Calculated properties

Crystal & Space group & Method & Volume [Å³ per atom] \\
\hline
ordered Na$_{1.5}$Li$_{1.5}$SbF$_{6}$ & No. 230 & rev-vdW-DF2 & 13.7 \\
Li$_{2}$Zn$_{4}$O$_{5}$ & No. 58 & r2SCAN meta-GGA & 10.9 \\
SrIrAs & No. 129 & r2SCAN+rVV10 & 24.2 \\
Mg2PtAg & Fm-3m & r2SCAN+rVV10 & 16.4 \\
NaAg$_{3}$Ni$_{2}$O$_{6}$ & No. 167 & r2SCAN meta-GGA & 11.5 \\
Lu$_{3}$BiSb$_{2}$ & No. 164 & r2SCAN meta-GGA & 28.6 \\
Lu$_{2}$ZrN$_{3}$ & No. 139 & r2SCAN meta-GGA & 12.7 \\
KLi$_{2}$YP$_{2}$ & No. 164 & r2SCAN+rVV10 & 21.1 \\